According to r2SCAN, CSn$_{2}$Pb (space group Pmn2$_{1}$) has a mean Sn NN distance of 2.190 angstrom. At the r2SCAN level, Ca2Rh2SnSiN2 (space group P21/m) shows a mean Sn NN distance of 1.986 angstrom.